HSE12 predicts that Bi2 Fe1 (101) in I4/mcm (4.4-Å-thick slab) has a computed bandgap energy of 0.00 eV. PBEsol+SOC predicts that S2 Se2 Sn1 V1 in P-3m1 has a mean density of states in a window of roughly ±0.4 eV centred on E<sub>F</sub> of 0.382 states/eV per atom, a largest atomic spin magnetic moment of 1.156 μ_B and a largest single-atom μ<sub>orb</sub> (magnitude) of 0.011 μ_B. DFT-LDA predicts that Ag3 La3 Zn8 in C2/m has a mean density of states in a window of roughly ±0.4 eV centred on E<sub>F</sub> of 0.566 states/eV per atom. HSE gives Nb5 Sn1 (100) in Cmmm (4.6-Å-thick slab) a computed bandgap energy of 0.00 eV. GGA-PBEsol gives Mg8 S6 Se1 Te1 in I-42m a low-frequency dielectric constant of 7.0. HSE predicts that the neutral point defect V<sub>Pb</sub> (next to 4 S and 2 Se) in Pb4 S3 Se1 in P-1 (calculated in a cell of 32 atoms) has a computed largest energy gap near the Fermi level of 1.061 eV and a computed HOMO-LUMO energy gap ΔE<sub>HL</sub> of 0.000 eV. PBEsol+D3(BJ) predicts that the point defect Sn<sub>Al</sub> in Al1 H6 I1 O4 in C2/c (on 1 of 4 sublattice sites) has a net spin magnetisation per cell of 0.999 μ_B and a largest atomic spin magnetic moment of 0.419 μ_B. r²SCAN predicts that Br1 I1 Pb1 (001) in Pnma (10.6-Å-thick slab) has an E<sub>vac</sub> − E<sub>CBM</sub> of 4.07 eV. GGA-PBEsol gives the point defect Sn<sub>Ge</sub> in Ge1 Li2 O5 V1 in P4/nmm (on 1 of 4 sublattice sites) a net spin magnetisation per cell of 4 μ_B and a largest atomic spin magnetic moment of 0.734 μ_B. PET-MAD-S 1.6 (machine-learned potential) gives the point defect Al<sub>Zn</sub> (site 3 of 3) in Cd2 Mg3 O8 Zn3 in Pm (on 1 of 6 sublattice sites) a ΔE<sub>sub</sub> of -3.50 eV. r2SCAN+rVV10 gives Co1 Ir1 (11-20) in P-6m2 (5.3-Å-thick slab) a WF of 5.08 eV. GGA-PBEsol gives a neutral H interstitial in La2CuZn4Ga3 in P-4m2 (30-atom cell) a mean density of states in a window of roughly ±0.4 eV centred on E<sub>F</sub> of 0.396 states/eV per atom.